Computed values

r²SCAN run on non-crystalline In-Zn oxide of metal composition In:Zn = 1:5, In atom (bonded to 5 O; 3.62 Å from the defect) at interstitial H (charge -1; as H on metal; nearest metals Zn at 1.7 Å, Zn at 1.8 Å, Zn at 2.2 Å, Zn at 2.7 Å and Zn at 2.7 Å) (remark: such values missed their lab check, which had only other elements; a learned potential made the glass; usually not the lowest form at this charge) finished: ¹¹⁵In quadrupolar coupling constant C_Q = -184 MHz, quadrupolar asymmetry = 0.74
LAK on r2SCAN geometries run on amorphous In-Ga-Zn oxide (In:Ga:Zn = 10:1:1), In atom (bonded to 5 O at 2.03 to 2.42 Å), defect-free, quenched sample 6 (remark: such values missed their lab check, which had only other elements; a learned potential made the glass) finished: ¹¹⁵In quadrupolar coupling constant C_Q = -326 MHz
HSE06 on r2SCAN geometries run on non-crystalline In-Ga oxide of metal composition In:Ga = 3:1, In atom (with a share of the trapped electrons; neighbours O at 2.06, 2.13, 2.23 and 2.27 Å; nearest metal In at 2.71 Å; 2.03 Å from the defect) at an O vacancy with one H 3.7 Å away (charge -1; as H on metal; the missing O was bonded to 2 In and 1 Ga; the metals nearest to the vacant site are In at 2.0 Å, In at 2.0 Å, In at 3.4 Å, In at 3.4 Å and In at 3.5 Å) (remark: such values missed their lab check, which had only other elements; a learned potential made the glass; metals trap two of the electrons, and in HSE06 such forms are almost never as stable as charge +1) finished: ¹¹⁵In quadrupolar coupling constant C_Q = 342 MHz, quadrupolar asymmetry = 0.83
r²SCAN run on amorphous In-Ga-Zn-O (In:Ga:Zn = 4:1:1), In atom (bonded to 5 O; 3.48 Å from the defect) at an O vacancy (charge +2; the missing O was bonded to 2 In and 1 Ga; nearest metals Ga at 2.2 Å, In at 2.3 Å, In at 2.4 Å, Zn at 3.0 Å and In at 3.0 Å) (remark: such values missed their lab check, which had only other elements; a learned potential made the glass; includes a lasting rearrangement of the glass; the sign means little, as η is near 1) finished: ¹¹⁵In quadrupolar coupling constant C_Q = -152 MHz, quadrupolar asymmetry = 0.95
r2SCAN with semicore states run on amorphous In-Ga-Zn-O (In:Ga:Zn = 2:3:1), In atom (bonded to 5 O at 2.07 to 2.17 Å) (the lower in coupling of 2 such), defect-free quenched configuration #5 (remark: such values missed their lab check, which had only other elements; a learned potential made the glass; the sign means little, as η is near 1) finished: ¹¹⁵In quadrupolar coupling constant C_Q = 172 MHz
LAK on r2SCAN geometries run on non-crystalline In-Zn oxide of metal composition In:Zn = 1:2, In atom (bonded to 6 O; to 5 O without the defect; 3.55 Å from the defect) at an O vacancy (charge 0; the missing O was bonded to 5 Zn; nearest metals Zn at 1.7 Å, Zn at 1.8 Å, Zn at 2.0 Å, Zn at 2.1 Å and Zn at 2.5 Å) (remark: such values missed their lab check, which had only other elements; a learned potential made the glass; it may ionize in a larger cell) finished: ¹¹⁵In quadrupolar coupling constant C_Q = 110 MHz
r²SCAN run on non-crystalline In-Ga oxide of metal composition In:Ga = 2:1, In atom (bonded to 4 O and 1 H; to 5 O without the defect; 1.84 Å from the defect) at an O vacancy holding one H (charge +1; as H on metal; the missing O was bonded to 2 In and 1 Ga; nearest metals In at 1.9 Å, Ga at 2.0 Å, In at 2.5 Å, In at 3.4 Å and In at 3.4 Å) (remark: such values missed their lab check, which had only other elements; a learned potential made the glass) finished: ¹¹⁵In quadrupolar coupling constant C_Q = -282 MHz, quadrupolar asymmetry = 0.82
LAK on r2SCAN geometries run on amorphous In2O3 (a-In2O3), In atom (bonded to 6 O at 2.08 to 2.27 Å), defect-free quenched configuration #5 (remark: such values missed their lab check, which had only other elements; a learned potential made the glass) finished: ¹¹⁵In quadrupolar coupling constant C_Q = -187 MHz